DFT results

With LAK, we obtain for rock-salt NbC (Fm-3m) a density of states within about 0.4 eV of the Fermi level of 0.368 states/eV per atom.
With vdW-DF-C09, we obtain for MoOI2Cl2 (P1) a density of states within about 0.4 eV of the Fermi level of 0.475 states/eV per atom.
Calculations on a neutral Pt-on-Mn antisite (site 2 of 2) in Mn₃PtN (#115) (40-atom cell) with GGA-PBEsol yield a density of states within about 0.4 eV of the Fermi level of 0.774 states/eV per atom, a spin polarisation near the Fermi level of -3.25 %, a net spin moment of the cell of 2.834 μB and a largest spin moment on one atom of 2.638 μB.
With HSE, we obtain for a neutral Sc-on-La antisite in La3Y3ScSe8 (R-3m) (30-atom cell) a density of states within about 0.4 eV of the Fermi level of 0.423 states/eV per atom.